Computed values

KCdSb in P4/nmm, +1.5% uniaxial strain along [110], other dimensions held / SevenNet-0+D3(BJ) (machine-learned potential) / E(ε) − E(0) 0.658 meV per atom / longitudinal stress in uniaxial tension (+) or compression (−) 0.438 GPa
BiSbSe₂Te in R3m, biaxial ε∥ = +2.4%, (0001) plane / DFT-LDA / E(ε) − E(0) 8.242 meV per atom / average in-plane stress (tensile positive) 1.902 GPa
NaNbO₃ (sodium niobate) in R3m, biaxial ε∥ = +1.2%, (112̄0) plane / GGA-PBE / E(ε) − E(0) 2.207 meV per atom / average in-plane stress (tensile positive) 2.395 GPa
Ta₃Al₅ in Pmmm, shear strain of +1.5% between the [010] and [001] directions / PET-MAD-S 1.6 (machine-learned potential) / E(ε) − E(0) 1.112 meV per atom / shear component of the stress tensor 1.373 GPa
ordered Ge₀.₆₂₅Si₀.₃₇₅ in R3m, biaxial ε∥ = +1.5%, (0001) plane / DFT-LDA / E(ε) − E(0) 5.467 meV per atom / average in-plane stress (tensile positive) 2.768 GPa
ZnNi₂O₄ in Imma, ε = -2.25% along [100], all other strain components zero / MACE-MPA-0 (machine-learned potential) (remark: doubtful) / E(ε) − E(0) 3.988 meV per atom / longitudinal stress in uniaxial tension (+) or compression (−) -5.698 GPa
MgAlPO₅ in P2₁/c, shear strain of +2.25% between the [010] and [001] directions / PET-OMat-S (machine-learned potential) / E(ε) − E(0) 0.938 meV per atom / shear component of the stress tensor 1.022 GPa
MgHf₂O₅ in Cmcm, +0.75% strain applied along the [001] axis / PET-OMat-S (machine-learned potential) / E(ε) − E(0) 0.492 meV per atom / longitudinal stress in uniaxial tension (+) or compression (−) 1.548 GPa
hcp copper, biaxial ε∥ = +2.25%, (101̄0) plane / SevenNet-l3i5 (machine-learned potential) / E(ε) − E(0) 6.846 meV per atom / average in-plane stress (tensile positive) 4.029 GPa
Ba₃WO₆ (tribarium tungstate) in R3̄, biaxial ε∥ = +0.8%, (0001) plane / CHGNet 0.3.0 (machine-learned potential) / E(ε) − E(0) 0.604 meV per atom / average in-plane stress (tensile positive) 0.622 GPa
chalcopyrite-type zinc tin phosphide, biaxial ε∥ = +1.6%, (100) plane / PET-OMAD-S+D3(BJ) (machine-learned potential) / E(ε) − E(0) 3.217 meV per atom / average in-plane stress (tensile positive) 1.472 GPa
Hf₃P₂S₃ in P6̄2m, +1% (0001) biaxial strain, out-of-plane dimension fixed / MACE-MPA-0 (machine-learned potential) / E(ε) − E(0) 3.348 meV per atom / average in-plane stress (tensile positive) 2.760 GPa
NaLi2Bi3S6 in C2/m, +1.5% biaxial strain in the (010) plane / r²SCAN / E(ε) − E(0) 2.714 meV per atom / average in-plane stress (tensile positive) 1.265 GPa
rock-salt PbTe in Fm-3m, +1% biaxial strain in the (001) plane / SevenNet-0 (machine-learned potential) / E(ε) − E(0) 2.235 meV per atom / average in-plane stress (tensile positive) 0.989 GPa
ordered Ge₀.₃₇₅Si₀.₆₂₅ in Amm2, biaxial ε∥ = +4.5%, (001) plane / CHGNet 0.3.0 (machine-learned potential) / E(ε) − E(0) 13.04 meV per atom / average in-plane stress (tensile positive) 2.351 GPa
defect chalcopyrite CdAl₂Te₄ in I4̄, +2% strain applied along the [100] axis / GGA-PBE / E(ε) − E(0) 1.148 meV per atom / longitudinal stress in uniaxial tension (+) or compression (−) 0.558 GPa
WSSe, isolated sheet, strained -1.6% along both in-plane axes / r²SCAN / E(ε) − E(0) 8.969 meV per atom / average in-plane stress σ2D (+ tensile, − compressive) -2.962 N/m
FeCoTe2, sheet, +2.25% biaxial strain in its plane / MACE-MPA-0 (machine-learned potential) / E(ε) − E(0) 4.822 meV per atom / average in-plane stress σ2D (+ tensile, − compressive) 0.960 N/m
BaPbTi2O6 in P4/mmm, -0.75% biaxial strain in the (001) plane / GGA-PBE (remark: doubtful: it includes the strain energy of another functional's geometry) / E(ε) − E(0) 6.974 meV per atom
Co3Pd2Ni2 in R3m, -0.8% biaxial strain in the (0001) plane / EAM (force field) / E(ε) − E(0) 1.500 meV per atom / average in-plane stress (tensile positive) -2.486 GPa
Sc3AlN4 in R-3m, +1.5% biaxial strain in the (10-10) plane / GGA-PBEsol / E(ε) − E(0) 6.584 meV per atom / average in-plane stress (tensile positive) 6.851 GPa
Sn2GeSiO8 in Cmm2, +1.5% biaxial strain in the (010) plane / GGA-PBE / E(ε) − E(0) 7.724 meV per atom / average in-plane stress (tensile positive) 7.489 GPa
Ba2YNbO6 in Fm-3m, +1% biaxial strain in the (111) plane, other dimensions held / PET-MAD-S 1.6+D3(BJ) (machine-learned potential) / E(ε) − E(0) 2.966 meV per atom / average in-plane stress (tensile positive) 3.106 GPa
NbWCN in Pmm2, shear strain of +4.5% between the [010] and [001] directions / PET-OMat-S (machine-learned potential) / E(ε) − E(0) 14.31 meV per atom / shear component of the stress tensor 9.457 GPa